Crystal & Case & Functional & Closest tantalum–boron distance, charge state +1 [angstrom] & Closest tantalum–boron distance, charge state 0 [angstrom] & Closest tantalum–boron distance, charge state -1 [angstrom] \\
\hline
zinc blende BP & interstitial Ta atom (Ta_{i}) & DD-RSH-CAM & 2.08 & 2.07 & 2.10 \\